Calculated properties

Calculations on CrV₃AsSe₃ (Pm, No. 6) with r2SCAN yield an average volume per atom of 18.0 Å3/atom.

Calculations on Rb₂PtSe₂ (Immm, No. 71) with r2SCAN+rVV10 yield an E_f of -1.06 eV per atom.

With r2SCAN, we obtain for ThMnPdSi₂ (P4₂/mmc, No. 131) (remark: the magnetic order is undecided) a maximum local moment m_max of 3.43 Bohr magnetons, a magnetisation μ0M of 0.00 T, an abs(P(EF)) of 0.0 % and an E(lowest non-FM order) − E(FM) of -3.4 meV per magnetic atom.

With r2SCAN, we obtain for Pb₂CrTiO₆ (I4mm, No. 107) a maximum local moment m_max of 1.51 Bohr magnetons, a magnetisation μ0M of 0.00 T and an E(lowest non-FM order) − E(FM) of -2 meV per magnetic atom.

Calculations on HoZn₂ (Imma, No. 74) with PBE (remark: 4f levels left out) yield a calculated band gap of 0.00 eV.

Calculations on TiB₂ (titanium diboride) (R3̄m, No. 166) with PBE yield a net spin moment of 0.00 Bohr magnetons per atom.

With PBE, we obtain for RhTe (P63/mmc) a rigidity modulus of 34.8 GPa and a Young's modulus E of 95 GPa.

Calculations on double perovskite La₂ZnRhO₆ with PBE yield a density ρ of 7.04 g/cc, a signed distance to the hull of all other phases (positive above) of 3 meV per atom, an energy of cohesion of 5.64 eV per atom and a D(EF) of 0.62 per eV per atom.